PET-OMAD-S (machine-learned potential) run on rhombohedral Hf4Nb3C6 (R-3m, rhombohedral) finished: formation energy = -0.46 eV/atom
DFT-HSE06 run on Pb2SnSSe2 (P-3m1) finished: calculated band gap = 0.44 eV